DFT results

compound  space group  system  functional  remark  result  lab value
AgGaTe2  I-42d  -2.25% uniaxial strain along [110]  evGW@r2SCAN  -  theoretical band gap E_g 1.33 eV  unstrained AgGaTe2 (chalcopyrite, I-42d): band gap = 1.32 eV (direct)
BaWF₆  Fm3̄m, no. 225  -1% [001] uniaxial strain  vdW-DF3-opt1  doubtful: the average over energy may be far from the value at the Fermi level itself, and can even change the other way  density of states N(E) averaged over approximately E_F ± 0.2 eV 1.928 states/eV per atom  -
MgHg2Zn2S5  R3m  -  vdW-DF  -  conduction-band effective mass 0.11 m0  -
YPd₂AlGa₂  P3̄m1, no. 164  -  hybrid DFT (HSE06)  -  density of states N(E) averaged over approximately E_F ± 0.2 eV 0.389 states/eV per atom  -
LaLuTa₂O₈  C2, no. 5  -  hybrid DFT (HSE06)  -  cell volume per atom 12.8 Å³/atom  -
Mg₃O₂Se  Immm, no. 71  -  DFT (r2SCAN)  -  conduction-band effective mass 0.27 m0  -
BiSbTe₅  Cm, no. 8  [010] axis strained by -3%, remaining dimensions unchanged  rVV10  -  lowest zone-centre optic mode frequency (negative when imaginary) 35.89 1/cm  -
ordered Ga₀.₇₅Al₀.₂₅P  I4̄2m, no. 121  -  hybrid DFT (HSE06)  -  theoretical band gap E_g 2.29 eV  -